DFT results

cubic Y2Ni2O7 (#227), S_{O} defect (next to 2 Ni), 1 in 28 by vdW-DF (remark: doubtful: the moment doesn't fit the electron count, so bands are partly filled on this k-mesh) => total spin moment m_s of the cell 3.875 μ_B, maximum spin magnetic moment on a single atom 0.734 μ_B
monoclinic K3TaNb2O9 (#6), V_{O}⁰ defect (site 7 of 9), 30-atom cell by r²SCAN (remark: doubtful: the moment doesn't fit the electron count, so bands are partly filled on this k-mesh) => total spin moment m_s of the cell 1.403 μ_B, maximum spin magnetic moment on a single atom 0.235 μ_B
BaSc2HfO6 (Pmc21), neutral Sc vacancy, 40-atom cell by r2SCAN+D3(BJ) => total spin moment m_s of the cell 3 μ_B, maximum spin magnetic moment on a single atom 0.777 μ_B
monoclinic Ba3Sc2Sb4 (#12), V_{Sb}⁰ defect (3-fold site), 36-atom cell by PBEsol (remark: doubtful: the moment doesn't fit the electron count, so bands are partly filled on this k-mesh) => total spin moment m_s of the cell 1.427 μ_B, maximum spin magnetic moment on a single atom 0.153 μ_B
tetragonal CrPd9Ag2 (#123), Mo_{Cr} defect, 1 in 4 by BEEF-vdW (remark: not the ground state; doubtful) => total spin moment m_s of the cell 9.067 μ_B
orthorhombic Cs2LiPO4 (#36), V_{Cs}⁰ defect (7-fold site), 32-atom cell by PBEsol+D3(BJ) => total spin moment m_s of the cell 1 μ_B, maximum spin magnetic moment on a single atom 0.103 μ_B
orthorhombic K2NaFeO3 (#67), As_{O} defect (next to 1 Fe), 1 in 12 by r2SCAN+rVV10 => total spin moment m_s of the cell 1 μ_B, maximum spin magnetic moment on a single atom 3.687 μ_B
orthorhombic Mg2CdZn2Se5 (#44), Sb_{Se} defect (next to 3 Mg and 1 Zn), 5% Sb by PBEsol => total spin moment m_s of the cell 1 μ_B, maximum spin magnetic moment on a single atom 0.258 μ_B
Rb5AgO2Te (P4/mmm), Pb substituting for Ag, 1 in 4 by r²SCAN => total spin moment m_s of the cell 1 μ_B, maximum spin magnetic moment on a single atom 0.066 μ_B
rhombohedral La2PbTiO6 (#146), Bi_{Pb} defect, 1 in 4 by PBEsol => total spin moment m_s of the cell 1 μ_B, maximum spin magnetic moment on a single atom 0.153 μ_B
boron monoselenide, Si_{B} defect in a sheet, 1 in 32 by r²SCAN => total spin moment m_s of the cell 1 μ_B, maximum spin magnetic moment on a single atom 0.065 μ_B
orthorhombic MgNi2O5 (#20), V_{O}⁰ defect (next to 2 Mg and 2 Ni), 32-atom cell by PBEsol => total spin moment m_s of the cell 0.000 μ_B, maximum spin magnetic moment on a single atom 0.811 μ_B
tetragonal Ca2SeTe (#123), As_{Se} defect, 25% As by BLYP => total spin moment m_s of the cell 0.906 μ_B
tetragonal Y2CdSe4 (#141), Bi_{Se} defect, 1 in 16 by r²SCAN (remark: doubtful) => total spin moment m_s of the cell 0.999 μ_B, maximum spin magnetic moment on a single atom 0.340 μ_B
monoclinic RbVOBr4 (#5), v_{O}⁰ defect, 28-atom cell by HLE17 => total spin moment m_s of the cell 2.021 μ_B, maximum spin magnetic moment on a single atom 1.381 μ_B
orthorhombic Zn4Se3Te (#25), Bi_{Te} defect, 1 in 4 by r2SCAN+D3(BJ) (remark: doubtful: the moment doesn't fit the electron count, so bands are partly filled on this k-mesh) => total spin moment m_s of the cell 0.778 μ_B, maximum spin magnetic moment on a single atom 0.177 μ_B
stannite Cu2CdSnS4 (I-42m), Pd substituting for Cu, 1 in 8 by r2SCAN+rVV10 (remark: doubtful) => total spin moment m_s of the cell 0.407 μ_B, maximum spin magnetic moment on a single atom 0.178 μ_B
cubic SrCaSi (#216), V_{Si}⁰ defect, 24-atom cell by HSE03 => total spin moment m_s of the cell 2 μ_B, maximum spin magnetic moment on a single atom 0.023 μ_B
tetragonal Mg2GaHg5Te8 (#121), far pair by PBEsol (remark: doubtful) => total spin moment m_s of the cell 0.500 μ_B, maximum spin magnetic moment on a single atom 0.097 μ_B, defect–defect interaction energy (negative if attractive) 0.617 eV
PbMn2Br6, Cl_{Br} defect (next to 3 Mn) in a sheet, 1 in 18 by LDA => total spin moment m_s of the cell 30 μ_B, maximum spin magnetic moment on a single atom 4.786 μ_B
monoclinic SbTeBr (#12), Bi_{Te} defect, 1 in 12 by EV93 (remark: doubtful: the moment doesn't fit the electron count, so bands are partly filled on this k-mesh) => total spin moment m_s of the cell 0.662 μ_B, maximum spin magnetic moment on a single atom 0.101 μ_B
rhombohedral RbK2BiI6 (#146), Sn_{Bi} defect, 1 in 4 by r²SCAN => total spin moment m_s of the cell 1 μ_B, maximum spin magnetic moment on a single atom 0.215 μ_B
tetragonal Ga2SiS (#122), Ge_{Ga} defect, 1 in 20 by PBEsol => total spin moment m_s of the cell 1 μ_B, maximum spin magnetic moment on a single atom 0.178 μ_B
scheelite-type YVO4 (I41/a), W substituting for V, 1 in 4 by PBEsol+SOC => total spin moment m_s of the cell 0.995 μ_B, maximum spin magnetic moment on a single atom 0.359 μ_B, maximum absolute site-resolved orbital moment m_orb 0.001 μ_B